First-principles data

| formula | space group | case | functional | remark | result |
|---|---|---|---|---|---|
| amorphous In2O3 | - | O atom (bonded to 4 In at 2.11 to 2.18 Å), undefected host, quenched structure no. 5 | LAK on r2SCAN geometries | such values missed their lab check; a learned potential made the glass | C_Q(¹⁷O) -1.06 MHz |
| gaseous CoF(iPr-amd) | - | name: (N,N'-diisopropylacetamidinato)fluorocobalt | G0W0@ωB97X-D3(BJ)//ωB97X-D3(BJ) | not checked against measurements | EB of occupied level 7 (numbered from the HOMO, degenerate levels grouped) 11.0 eV; EB of occupied level 8 (numbered from the HOMO, degenerate levels grouped) 11.2 eV; EB of occupied level 9 (numbered from the HOMO, degenerate levels grouped) 11.2 eV; EB of occupied level 10 (numbered from the HOMO, degenerate levels grouped) 11.7 eV; EB of occupied level 11 (numbered from the HOMO, degenerate levels grouped) 12.1 eV; EB of occupied level 12 (numbered from the HOMO, degenerate levels grouped) 12.3 eV |
| Ni* on Al-terminated NiAl(100) (* = surface-bound atom) | - | - | rev-vdW-DF2 | this method missed its lab check | ΔEf (reference: Ni(s)) -0.21 eV |
| HCOOH* → COOH* + H* on Rh(111) at a MeCp precoverage of 1.9 nm⁻² | - | 1.57 nm² of surface per periodic cell | r2SCAN+rVV10//rev-vdW-DF2 | not checked against measurements; the slab's lower magnetic state isn't used | ΔrE for separately adsorbed species -0.94 eV |
| single Mn adatom at an A step (with a square microfacet) of Ni(111) | - | - | r2SCAN+rVV10 | this method missed its lab check on metal adatoms | adsorption energy at the step foot, relative to the free atom (negative = bound) -4.202 eV |
| hydroxylated wurtzite ZnO(10-10) with 3.0 terminal OH, 3.0 bridging OH and 3.0 H2O per nm² | - | Si atom (in C3H9Si; bonded to 3 C, and to O of the surface) of reacted SiMe3Cl (split into C3H10OSi (with OH from the slab, with no bond to the surface) and Cl (on Zn)), θ = 0.75 nm⁻² | r2SCAN+rVV10 | other products may be lower | minimum bond distance r_min(Si–C) 1.86 Å; d_max(Si–C) 1.87 Å; Si–O bond length to the surface 1.68 Å; height h above the top non-H atom of the adsorbate-free slab 2.3 Å |
| α-cristobalite SiO2(101) with 4.9 single silanols per nm² | - | reaction O-H* + SiMe3(NHSiMe3) + H2O → O-SiMe3* + SiMe3(NH2) + H2O (first ligand exchange), 1.63 nm² cell | HSE06-D3(BJ)//r2SCAN+rVV10 | not checked against measurements | coadsorption energy of the two molecules before reaction (negative when bound) -1.62 eV; reaction energy from separated reactants to separated products -0.79 eV; reaction energy from separated reactants to separated products at the most favorable site found -0.88 eV; net energy change for adsorption plus surface reaction, starting from separated reactants and excluding product desorption -2.39 eV; desorption energy for both volatile products 1.59 eV |
| beta-gallia | - | Be_Ga-Be_Ga pair, charge -1, spin 1/2, on the Ga site with 4 O at a mean 1.84 Å and the Ga site with 4 O at a mean 1.84 Å, about Cs symmetry, nucleus: Ga with 6 O at 1.92 to 2.21 Å, 4.41 Å from the atom with the most spin, mean of 2 alike | r2SCAN on HSE06 geometries | the isotropic part lacks core polarization; in a test radical the isotropic part was over 25% off the all-electron value | A_iso(⁶⁹Ga) -3.44 MHz; dipolar hyperfine coupling T(⁶⁹Ga) (A∥ = A_iso + 2T) 0.60 MHz |
| amorphous indium-gallium oxide (1:1 In:Ga) | - | O atom (bonded to 2 In and 1 Ga at 1.85 to 2.09 Å), undefected host, quenched structure no. 5 | r2SCAN with semicore states | such values missed their lab check; a learned potential made the glass | C_Q(¹⁷O) 5.88 MHz |
| amorphous Y2O3 | - | one H2 molecule, at one cell's lowest site, centred 1.78 Å from the nearest atom of the undisturbed glass, closest contact H to O 1.99 Å | r2SCAN on r2SCAN+rVV10 geometries | not checked against measurements; a learned potential made the glass; bonds of the glass change; for the intact gas, which may also react with the glass; counted from a lower form of the glass | binding energy of the dissolved species in the host (free gas as zero, negative if bound) 0.13 eV |
| amorphous gallium-zinc oxide (2:1 Ga:Zn) | - | O atom (bonded to 2 Ga and 1 Zn; 3.21 Å from the defect) at interstitial H (charge +1; as a hydroxyl; nearest metals Ga at 2.4 Å, Ga at 2.4 Å, Ga at 2.6 Å, Ga at 2.9 Å and Ga at 2.9 Å) | r2SCAN | such values missed their lab check; a learned potential made the glass; includes a lasting rearrangement of the glass | C_Q(¹⁷O) 5.64 MHz; asymmetry parameter of the nuclear quadrupole interaction 0.57 |
| NH2/NH-terminated β-Si3N4(0001) (6.0 NH2/nm², 6.0 NH/nm²) | - | etch step (*N)2(*NH)SiF + HF(g) → (*N)2SiF2···*NH2 (HF adding across the Si-N back bond (to *NH); biaxially strained by +2%), computational cell spanning 1.56 nm² in the surface plane | HSE06-D3(BJ)//r2SCAN+rVV10 | not checked against measurements | initial-state adsorption energy Ead (negative for binding) -0.72 eV |
| aqueous cleavage of the Si-N bond of the silicon oxynitride cluster model Si(OSiH3)2(NH2)-NHSiH3 by HF with H3PO4 | - | associative route in 1 M pre-associated etchant with 3 extra explicit solvent waters, an alternative to the lowest-lying route located | ωB97M-V/C-PCM//B3LYP-D4 | this method missed its lab check; a structure keeps a stray imaginary mode; ωB97M-V's Si-N barriers are far below those from measured etch rates | Δ‡G at 25 °C (greatest increase from the reactants or any preceding local minimum) 74.9 kJ mol⁻¹ |
| the reaction [CH3][N]1[SiH2]2[N]([CH3])[C]12[CH3]* → [CH3][N]1[SiH]2[N]([CH3])[C]12[CH3]* + H* on Ni/Si-terminated NiSi(010) (axes b < a < c) | - | - | harmonic transition-state theory on RPBE//rev-vdW-DF2 | a bond is so stretched that an adsorbate may be little more than its pieces | log10(kf/s⁻¹) at 200 °C 11.7; log10(kf/s⁻¹) at 300 °C 12.0; log10(kf/s⁻¹) at 400 °C 12.2 |
| clean (110) surface of tungsten | - | band of the symmetric W-O stretch of O bonded to C and two W (one mode per cell) at the reacting site after the step Ru(dmbd)(CO)3 → Ru(dmbd)(CO)2* + CO* (dmbd = 2,3-dimethylbutadiene), cell covering 1.1 square nanometres | r2SCAN+rVV10 | the product may have lower forms | average bond length for the stretching mode 2.166 Å; bond-projected interatomic force constant in Cartesian coordinates 7.4 eV/Å²; relative contribution of the named vibration to the band 47 % |
| the aqueous cleavage of the Si-O bond of Si-OH at a bridgehead of the cage Si(OSiH2O)3SiH (a cluster model of SiO2) by H3PO4 | - | 3 further explicit waters, etchant at 1 mol/L, associative path | PBE0-D3(BJ)/SMD//B3LYP-D4 | this method missed its lab check | ΔG of the reactant complex vs. separated reactants (25 °C) 16.6 kJ mol⁻¹; activation free energy from the separated reactants to the first transition state (Si–O bond formation) at 25 °C 62.0 kJ mol⁻¹; ΔG of the first intermediate (adduct) vs. separated reactants at 25 °C 51.2 kJ mol⁻¹; second-intermediate free energy referenced to the free reactants (adduct, 25 °C) 60.3 kJ mol⁻¹; ΔG(separated reactants → Si-O cleavage TS3) at 25 °C 64.4 kJ mol⁻¹; relative Gibbs energy of the post-reaction complex (25 °C, separated reactants as zero) 12.1 kJ mol⁻¹ |
| clean (111) surface of aluminum | - | O atom (in CH2O; bonded to C, and to 2 Al of the surface) of the adsorbed product of the step OMe* → H2C=O* + H* (earlier: OMe is adsorbed alone), θ = 0.91 nm⁻² | PBEsol ΔSCF on r2SCAN+rVV10 geometries | not checked against measurements; the product may have lower forms | core-level O 1s binding-energy shift (relative to O bonded to H and C in gaseous MeOH, after adding the adsorbate-free surface's work function) -3.03 eV |
| niobium trialuminide | I4/mmm | N trapped at a vacancy of Al, most stable of the nonequivalent Al vacancy sites, N with 3 Al and 2 Nb neighbors, including vacancy formation, N uptake from NH3 with H2 evolution, Al chemical potential set by pure Al | r2SCAN+rVV10 on rescaled r2SCAN geometries | not checked against measurements | dissolution energy neglecting zero-point vibrations 2.72 eV; E_sol incl. r2SCAN ZPE 2.30 eV |
| (-111)-oriented monoclinic ZrO2 after surface hydroxylation (4.5 × 10¹⁴ OH/cm² in bridging sites) | - | C atom (bonded to 3 H and C; one of 4 alike) of intact adsorbed Zr(NEtMe)4, θ = 0.75 nm⁻² | r2SCAN+rVV10 | a bond of the surface opens | minimum bond distance r_min(C–H) 1.08 Å; d_max(C–H) 1.09 Å; C-C bond distance 1.52 Å; height h above the top non-H atom of the adsorbate-free slab 2.6 Å |
| interstitial Cl near the Si(001)/Si4O5N2 interface | - | 0.1 Å into the Si from interface 2, bonded to 1 Si at charge +1, bonded to 1 Si at charge -1 | HISS | one site in one model; includes a wider rearrangement of the stack; the defect moves or rebonds away from this site; not converged with the cell's size; the same calculation in HSE06 missed its lab check | energy of the +1/-1 charge transition level above the valence-band maximum of silicon 1.04 eV |
| second saddle point for aqueous scission of the Si-N bond in Si(OH)F2-NHSiH3 by H3PO4 in the presence of H3O⁺ (silicon nitride cluster model) | - | 3 further explicit waters, etchant at 1 mol/L, its parts already together, associative path; at this point: H transfer | B3LYP-D4/C-PCM | - | silicon–nitrogen separation along the bond to the leaving group 1.779 Å; magnitude of the imaginary frequency ν‡ 596 cm^-1 |
| reactant complex of the gas-phase protolysis MnCp2 + CH3CH2OH → Mn(CH3CH2O)Cp + CpH | - | sextet | r2SCAN-D4//ωB97X-D3(BJ) | not checked against measurements; a ground state's spin is unsure | enthalpy at 298 K with respect to the infinitely separated reactants -36.1 kJ mol⁻¹ |
| gallium(III) arsenide | - | Sb_Ga defect, total magnetic moment 1 μB for q = +1 and 0 μB for q = 0 | HSE06 | - | donor level (+/0) above Ev 1.11 eV; donor level (+/0) below Ec 0.24 eV |
| wurtzite AlN | P63mc | Ge on Al's site next to Zn on Al's site, charge -1, spin 1/2, about C1 symmetry, nucleus: N with 3 Al at 1.86 to 1.88 Å and 1 Ge at 1.99 Å, 1.99 Å from the atom with the most spin | HSE06 | this charge is never the stable one | Np↑ − Np↓ in the atom's PAW sphere 0.083 electrons |
| boron nitride | F-43m | V_B-Mg_B pair, charge -1, spin 1/2, about C1 symmetry, nucleus: Mg with 4 N at 1.86 to 1.97 Å, part of the defect, 2.81 Å from the atom with the most spin | PBEsol on HSE06 geometries | the ground state is unsure | ²⁵Mg quadrupolar coupling constant CQ 10.8 MHz; atomic spin population (Voronoi partitioning) 0.000 electrons |
| B-Nb2O5 | C2/c | Se on O's site, on the 8f site with 2 Nb neighbours at a mean 1.94 Å | r2SCAN | - | shortest Se–O separation, defect charge +6 1.65 Å; Δr(Se) from the lattice site, q = +6 1.50 Å; shortest Se–O separation, defect charge +5 1.68 Å; Δr(Se) from the lattice site, q = +5 1.47 Å; shortest Se–O separation, defect charge +4 1.74 Å; Δr(Se) from the lattice site, q = +4 1.37 Å |
| amorphous InGaZnO4 slab bearing 6.9 OH per square nanometer of surface | - | band of the O-H stretch of OH bonded to Al (one mode per cell) at the reacting site after the step O-AlMe(OiPr)* + H2O → O-Al(OH)(OiPr)* + CH4 (earlier: AlMe2(OiPr) monomer binds at O-H and loses Me as CH4), cell covering 1.2 square nanometres | r2SCAN+rVV10 | not checked against measurements; one small patch, and a learned potential made the glass; the product may have lower forms | IR intensity per cell with the field normal to the surface 18 km/mol |
| amorphous In-Ga-Zn oxide (In:Ga:Zn = 2:3:1) | - | In atom (neighbours O at 2.12, 2.13 and 2.20 Å; H at 1.93 Å; nearest metal Ga at 2.85 Å; 1.93 Å from the defect) at an O vacancy holding one H (charge 0; as H on metal; the missing O was bonded to 2 In, 1 Ga and 1 Zn; nearest metals In at 2.0 Å, Zn at 2.2 Å, Ga at 2.4 Å, In at 2.9 Å and Ga at 3.5 Å) | r2SCAN | a learned potential made the glass; it may ionize in a larger cell; this form is never the stable one in HSE06 | site-projected s spin magnetisation (PAW sphere) 0.024 electrons; np↑ − np↓ within the atomic PAW sphere 0.050 electrons; spin-up minus spin-down d occupation in the atom's PAW sphere 0.016 electrons |
| In replacing Si near the interface of an amorphous SiO2 layer on amorphous InGaZnO4 | - | a-SiO2 side, 2.1 Å from interface 2, site with 4 O nearest neighbors | HSE06 | one site in one model; a metastable level; includes a wider rearrangement of the stack; involves a charge at which the stack's own anions bond to each other; not converged with the cell's size; this method missed its lab check; includes rebonding | configuration-coordinate difference ΔQ between the +1 and 0 charge states 9.6 amu^½ Å |
| decomposition of surface-bound H2O2 to surface-bound OOH and H on Mo(110) with 1.8 coadsorbed CH2CHCHCH2 per nm² | - | 1.12 nm² of surface per periodic cell | r2SCAN+rVV10//rev-vdW-DF2 | the same calculation in rev-vdW-DF2 missed its lab check on clean surfaces' barriers; the layer has a lower arrangement that the search missed; only an estimate, as no saddle converged; a reactant or product has no intact minimum; the clean surface's value is doubtful | ETS(covered) − ETS(clean), both relative to the gas phase 0.31 eV |
| fluorinated rutile SnO2(110), with 9.3 F per nm² | - | reaction Sn* + F* + iPrOH(g) → Sn(OiPr)* + HF(g) at a top Sn atom (originally bonded to 5 O and 1 F), 1.29 nm² cell | r2SCAN+rVV10 | not checked against measurements; a state may be metastable; sensitive to the slab's thickness | reaction energy for uptake of the ligand 0.11 eV |
| 4H-SiC(000-1), with one H on each top C atom, after adsorbing 6.1 O per nm² | - | reaction H2O(g) → O(surface) + H2(g), 0.98 nm² cell | HSE06//r2SCAN+rVV10 | r2SCAN+rVV10 missed its lab check on metals; a rebuilt layer, which a real surface needn't reach; on the hexagonally stacked one of this polytype's two terraces; this coverage is unstable against its neighbours, or a lower structure was missed | cumulative average reaction energy up to this coverage, starting from zero 0.37 eV |